[r²SCAN] Sr2MnPt4Sb3 (P-4m2): electrons per atom (filled shells, Sb 5p) = 3.7, band centre from the Fermi level (filled shells, Sb 5p) = -3.97 eV
[r²SCAN] Ga1 Si1 Ti4 (P4/mcc, No. 124): reflectance (450 nm) = 51 %, reflectance (550 nm) = 53 %, reflectance (633 nm) = 54 %, reflectance (650 nm) = 53 %